Calculated properties

According to DFT (LDA), monoclinic CoAsS₃ (space group C2/m) (remark: doubtful: it includes the strain energy of another functional's geometry) has a formation energy of -0.4 eV atom⁻¹.
According to TM, Ca7Bi3O2 (space group I4/mmm) (remark: doubtful: it includes the strain energy of another functional's geometry) has a formation energy of -1.6 eV atom⁻¹.
At the DFT-PBEsol level, rhombohedral Ca₃FeRuO₈ (space group R3m) shows a formation energy of -1.9 eV atom⁻¹.
According to DFT-r2SCAN, monoclinic MoReS₂Te₂ (space group Cm) (remark: doubtful: it includes the strain energy of another functional's geometry) has a formation energy of -0.4 eV atom⁻¹.
At the vdW-DF2 level, MoPt2Al4 (space group R-3m) (remark: doubtful: it includes the strain energy of another functional's geometry) shows a formation energy of -0.7 eV atom⁻¹.
At the DFT-PBEsol level, tetragonal Li₄UO₅ (space group I4/m) shows a formation energy of -2.6 eV atom⁻¹. In the lab, Li4UO5 (I4/m) shows a formation enthalpy of -2639.4 kJ/mol (298.15 K, solution calorimetry).
At the DFT-r2SCAN level, Sc2CoNiZn2 (space group Pmma) shows a formation energy of -0.3 eV atom⁻¹.
At the DFT-PBEsol level, monoclinic ScCr₅ (space group C2/m) shows a formation energy of 0.2 eV atom⁻¹.